Computed values

rock-salt MgS (No. 225), +1% axial strain in the [001] direction by revPBE+D3(BJ) → energy relative to the unstrained structure 0.801 meV/atom, σ$_{uniaxial}$ (tensile > 0) 1.596 GPa